DFT results

With r²SCAN, we obtain for AgMgVO4 (I-4) a m*_DOS (electrons) of 2.6 m₀, a NC (300 K) of 1.1e+20 per cm³, a ΔE to next CB of 0.34 eV, a hole effective mass of 8.2 m₀, a hole DOS mass mdh of 21 m₀ and an effective valence band density of states (300 K) of 2.5e+21 per cm³.